Computed values

Compound & Symmetry & Case & Functional & Remark & Result \\
\hline
am-SiO2 with a surface OH concentration of 4.1 per nm² & - & Si atom (in C4H11O3Si; bonded to 3 O, and to O of the surface) of the adsorbed product of the step O-Si(OEt)3* + H2O → O-Si(OH)(OEt)2* + EtOH (earlier: Si(OEt)4 binds at O-H and loses OEt as EtOH), coverage 0.69 per nm² & PBEsol ΔSCF on r2SCAN+rVV10 geometries & its lab check passed, but had no case like this; one small patch, and a learned potential made the glass; the surface is metastable, as it has a lower form; the product may have lower forms & binding energy Eb of the silicon 2p3/2 level with respect to the vacuum level of the surface without adsorbates (calibrated to one measured line) 107.95 eV; Si 2p3/2 BE shift from the substrate signal -0.64 eV \\
the reaction 2 Al(CH3)2Cl(g) + 1/2 [CoCl2]2(g) + H2(g) → Co(s) + 2 Al(CH3)Cl2(g) + 2 CH4(g) & - & - & ωB97M-V with measured sublimation enthalpies & this method missed its lab check & ΔrH(298 K) -3.49 eV \\
t-HfO2 (112) slab in vacuum (P42/nmc, 12 cation layers) & - & indexed on a 3.6 × 3.6 × 5.2 Å cell, bare, held to its symmetry & one-shot HSE06 on r2SCAN+rVV10 orbitals and geometries & not checked against measurements; keeps its phase only while its symmetry is held & specific surface energy (mean of both faces) 1.7 J/m²; relative energy ΔE referenced to monoclinic P21/c bulk 476.4 meV per cation \\
SiMe3Cl adsorbed on hydroxylated bixbyite In2O3(111), with 3.4 bridging OH per nm² & - & coverage 0.56 per nm², intact & r2SCAN+rVV10 & at best metastable, as a reacted form is lower in r2SCAN+rVV10 & shortest interfacial Cl-In bond, adsorbate Cl to substrate In 2.98 Å; largest change in d(Si–Cl) from the free to the adsorbed molecule 0.032 Å \\
reduced-density amorphous InGaZnO4 (ρ = 5.24 g cm⁻³) & - & Zn atom (bonded to 4 O; 2.56 Å from the defect) at interstitial H (charge -1; as a hydroxyl; nearest metals Zn at 2.4 Å, Zn at 2.5 Å, Zn at 2.6 Å, In at 3.1 Å and Ga at 3.3 Å) & r2SCAN meta-GGA & not checked against measurements; a learned potential made the glass; metals trap two of the electrons, and in HSE06 such forms are almost never as stable as charge +1; includes a lasting rearrangement of the glass; without the cell's charged background, about 0.2 eV higher per unit of positive charge; with the core hole its sign may differ & initial-state contribution to the Zn 1s binding energy shift from the average over Zn atoms in the defect-free film -0.01 eV; initial-state Zn 1s core-level binding energy shift relative to the same atom in the defect-free structure 0.38 eV \\
bare InP(110) & - & reaction PH2C(CH3)3(g) → PHC(CH3)3* + H* (dissociative adsorption; PHC(CH3)3 goes to the In atom and H to the P atom) at two top atoms that surface each other across a trough (bare In and bare P), 1.47 nm² cell & transition-state theory on HSE06-D3(BJ)//r2SCAN+rVV10 & r2SCAN+rVV10 missed its lab check on barriers & log10 of the rate constant (s⁻¹) for reaction from the adsorbed state at 400 °C 8.2; log10 of the rate constant (s⁻¹) for reaction from the adsorbed state at 550 °C 9.0; log10 of the rate constant (s⁻¹) for reaction from the adsorbed state at 700 °C 9.6 \\
amorphous Ga-Zn oxide (Ga:Zn = 5:1) & - & O atom (bonded to 1 Ga and 2 Zn; to 2 Ga and 2 Zn without the defect; 2.67 Å from the defect) at an O vacancy holding two H (charge +2; as one H on metal and a hydroxyl; the missing O was bonded to 2 Ga and 2 Zn; nearest metals Ga at 1.8 Å, Zn at 2.2 Å, Ga at 2.3 Å, Zn at 2.5 Å and Ga at 3.2 Å) & HSE06 on r2SCAN geometries & such values missed their lab check; a learned potential made the glass & ¹⁷O quadrupole coupling constant (C_Q) -4.50 MHz \\
wurtzite gallium(III) nitride & #186 & Mn_Ga-V_Ga complex, net spin 4 μB at charge +1 and 5 μB at charge 0 & HISS & the spin is unsure; this method missed its lab check & transition level ε(0/+) measured from the VBM 0.85 eV; transition level ε(0/+) measured down from the CBM 3.21 eV \\
β-Si3N4(0001) terminated with 6.0 NH2/nm² and 6.0 NH/nm² & - & etch step (*N)2(*NH)Si(NH2) + HBr(g) → (*N)2(*NH)SiBr + NH3(g) (HBr replacing NH2), 1.50 nm² cell & HSE06-D3(BJ)//r2SCAN+rVV10 & not checked against measurements & reaction energy ΔE = E(separated products) − E(separated reactants) -0.50 eV; reaction energy to the adsorbed products, referenced to the separated reactants, excluding desorption -0.78 eV; desorption energy (E_des) of the gas-phase product 0.27 eV \\
the reaction Ru(dmbd)(CO)* → Ru(CO)* + dmbd* on Ru(0001) & - & dmbd: 2,3-dimethylbutadiene & harmonic transition-state theory on optB88-vdW//rev-vdW-DF2 & the same calculation in rev-vdW-DF2 missed its lab check on barriers; no saddle, as the path falls straight to the products & log10 k_fwd (s⁻¹) at 200 °C 5.5; log10 k_fwd (s⁻¹) at 300 °C 6.7; log10 k_fwd (s⁻¹) at 400 °C 7.5; log10 of the reverse rate coefficient in s⁻¹ per surface site at 300 °C, for unit coverages of the reacting species 8.4 \\
thermal ALD of Ni2Si on Ni-terminated δ-Ni2Si(100) (axes b < a < c) from NiCl2, then SiH3N(CH3)2 & - & doses: 10 Pa for 2 s then 100 Pa for 10 s, with 5 s purges & a mean-field microkinetic model on r2SCAN+rVV10//rev-vdW-DF2 (worse than guessing on published processes) & this model missed its lab check; growth from the precursor alone may be false; some by-products' volatility is assumed; saturation is unsure, as dense layers rebuild the surface; self-limited growth, off the film's composition, with solid C favoured; the amount may depend on the film's assumed reach & net Ni growth per cycle at 100 °C 12 atoms/nm²; net Si growth per cycle at 100 °C 23 atoms/nm² \\
cubic Li2CdPb & #225 & r2SCAN structure & DFT (PBEsol) & - & ballistic conductance per unit area across the (001) plane 0.627 ×10¹⁵ S/m²; ballistic conductance per unit area across the (110) plane 0.687 ×10¹⁵ S/m²; ballistic conductance per unit area across the (111) plane 0.697 ×10¹⁵ S/m² \\